Simulation summary

When NiH(tmeda)Cl adsorbed on Al-terminated NiAl(100) (tmeda: tetramethylethylenediamine) is calculated with rev-vdW-DF2, the d_min(Ni–Al), adsorbate Ni to surface Al is 2.36 Å, the shortest bond between an Ni atom of the adsorbate and an Ni atom of the surface is 2.75 Å, the d_min(N–Al), adsorbate N to surface Al is 2.23 Å, the d_min(Cl–Al), adsorbate Cl to surface Al is 2.27 Å, the d_min(H–Al), adsorbate H to surface Al is 1.70 Å and the Ni-N bond length of the adsorbed species is 2.12 Å.